## the second transition state in the aqueous cleavage of the Sn-O bond of Sn(OH)3-OSn(OH)3 (a cluster model of SnO2) by F⁻, 3 further explicit waters, etchant at 1 mol/L, a path on which the metal first binds the new group; at this point: Sn-O breaks
B3LYP-D4/C-PCM results
length of the Sn–O bond to the leaving group: 2.887 Å
imaginary frequency (absolute value): 106 cm^-1